DFT results

gas-phase electron-impact dissociative ionization e + Si2H6 → SiH3⁺ + SiH3 + 2e by CCSD(T)//ωB97X-D3(BJ) (remark: not checked against measurements) -> thermodynamic energy threshold E_thr at 0 K 11.32 eV
O on S's site beside O on S's site in the same plane in free-standing monolayer 2H-MoS2 by HSE06 (remark: not checked against measurements) -> ΔHf of the neutral defect from O2 gas and α-S -2.00 eV
glassy Zr2Al2O7, reaction Al-O + NH3 → Al-NH2 + H-O of one molecule with one Al-O bond, at one 1.85 Å bond picked for a low transition state, with the attacked Al bonded to 5 O, and the leaving O to 1 Al and 3 Zr at angles of 91°, 101° and 110° to the bond, with the molecule beside it, before it reacts by r2SCAN+rVV10 (remark: a learned potential made the glass) -> q_Bader(attacked Al) 2.51 e, AIM charge on the departing oxygen atom -1.42 e, Bader charge of the nitrogen from the molecule -1.41 e, net atomic charge of the transferred H from Bader analysis 0.48 e
an extra Ru atom in amorphous sp²-bonded BN, charge 0, mean over cells' lowest sites by r²SCAN (remark: this method missed its lab check; the glass is a bond-switching model) -> nearest-neighbor distance of Ru 2.08 angstrom
glassy Nb2O5, reaction Nb-O + H2O → Nb-OH + H-O of one molecule with one Nb-O bond, at one 2 Å bond picked as typical, with the attacked Nb bonded to 6 O, and the leaving O to 2 Nb at an angle of 163° to the bond by rev-vdW-DF2 on r2SCAN+rVV10 geometries (remark: barely checked against measurements; a learned potential made the glass; other bonds change too; probably about 0.2 eV too low, to judge by coupled cluster on molecules; the search is unsure in glasses with a metal; the attacked bond doesn't fully break) -> relative TS energy ΔETS (w.r.t. the gas-phase reactant and guest-free glass) 0.57 eV
W(110)/a-HfO2/W(110) stack with 6.2 extra O atoms per nm², O atom (bonded to 4 Hf at 2.09 to 2.26 Å; 3.6 Å into the amorphous HfO2 from the electrode's outer plane) in a stack by r²SCAN (remark: one small model of the interface; the stack has a lower, rebuilt form) -> Bader partial charge q of oxygen (ground state) -1.33 e, occupancy gain of the atom carrying the core hole (states within about ±1 eV of EF) 0.00
the reaction CH3C(CH)CH2* → CH3C(CH)CH* + H* on Al/Rh-terminated RhAl(110) by harmonic transition-state theory on RPBE//rev-vdW-DF2 -> lg(k_fwd/s⁻¹) at 200 °C 7.5, lg(k_fwd/s⁻¹) at 300 °C 8.5, lg(k_fwd/s⁻¹) at 400 °C 9.3, log10 of the reverse reaction rate per site in s⁻¹ at unit coverages and 300 °C 9.1
InGaZnO4 (space group P2/m), Ga on Zn's site next to Li on Zn's site, with its cations ordered, in its lowest form at each charge by HSEsol (remark: not checked against measurements) -> defect relaxation volume for q = 0 -4.3 Å^3, dE_f/dε for biaxial strain in the (001) plane, tension positive, q = 0 34 meV/%, dE_f/dε (uniaxial stress ∥ [100], tensile ε > 0, q = 0) 13 meV/%
SrPdTl2 (space group Cmcm), r2SCAN structure, axes a < c < b by LAK + Boltzmann transport with a constant relaxation time (remark: the same calculation in r2SCAN missed its lab check on Hall coefficients for a constant mean free path; a component's sign depends on the scattering that is assumed) -> ordinary Hall coefficient R0 at 295 K in a weak field parallel to a (negative for electron-like carriers) -1.65 ×10⁻¹⁰ m³/C, ordinary low-field Hall coefficient RH for B ∥ b at 295 K (negative for electrons) 0.717 ×10⁻¹⁰ m³/C, low-field ordinary RH (295 K, H ∥ c) 0.274 ×10⁻¹⁰ m³/C, direction-averaged ordinary low-field Hall coefficient RH at 295 K (negative for electrons) -0.218 ×10⁻¹⁰ m³/C
Pca2₁ Hf0.5Zr0.5O2 with 6.25% Sc on cation sites and 3.12% F on anion sites, stress-free, one quasi-random Hf15Zr15Sc2O62F2 cell, single domain, axis 1 the long one and 3 along the polarization as counted from fluorite by PBEsol (remark: not checked against measurements) -> e33 -1.32 C/m2, e31 -1.52 C/m2, e32 -1.54 C/m2, e15 -0.26 C/m2, e24 0.65 C/m2
gas-phase reaction Se(tBu)2 → Se(tBu) + tBu by ωB97M(2)//PBE0-D3(BJ) -> bond dissociation enthalpy at 298 K 244.7 kJ mol⁻¹
adsorbate-free W (110) facet, C atom (bonded to 3 H and C) of intact adsorbed EtSH, coverage 0.88 per nm² by RPBE ΔSCF on r2SCAN+rVV10 geometries (remark: not checked against measurements; at best metastable, as a reacted form is lower; a charge-transfer final state, so the main line may lie higher) -> core-level C 1s binding-energy shift (relative to C bonded to 3 H and C in gaseous EtSH, after adding the adsorbate-free surface's work function) -0.83 eV
otherwise clean Si (001)-2×1 surface with +3.0% in-plane lattice strain, reaction BH2* → BH* + H* (decomposition of an adsorbed fragment; the group's H moves to a surface Si atom that is three or more bonds from its site, and its B atom bonds to a surface Si atom that is two bonds from its site) at the two atoms of one dimer (Si-BH2 and Si-H), 2.51 nm² cell by rev-vdW-DF2//r2SCAN+rVV10 (remark: not checked against measurements; a bare dimer is flat rather than buckled in some state; its electronic state is in doubt; on this stretched face a flat dimer may be lower; the surface rearranged as it relaxed) -> reaction energy (negative = exothermic) -0.29 eV
CH3CN(ads) → CH2CN(ads) + H(ads) on the Cu(111) surface by optB88-vdW//rev-vdW-DF2 (remark: not checked against measurements) -> ΔE_rxn (species adsorbed separately) 0.60 eV
elementary step *Al(CH3CH(CH2)CH3)(Me-amd) → *Al(Me-amd) + *CH3CH(CH2)CH3 over Al/Sc-terminated Al3Sc(111), Me-amd: N,N'-dimethylacetamidinate by rev-vdW-DF2 -> Al-C separation at the saddle point for the dissociating bond 3.17 angstrom, ν_imag of the transition state (magnitude, slab frozen) 76 cm^-1, net Bader charge on the adsorbate in the activated complex -0.23 e, ZPE difference between transition state and initial state -0.07 eV
ion-pair production in the gas phase (e + TiH2Cl2 → TiHCl2⁺ + H⁻ + e) by PBE0-D3(BJ)//ωB97X-D3(BJ) (remark: not checked against measurements; a ground state's spin is unsure) -> thermodynamic energy threshold E_thr at 0 K 10.19 eV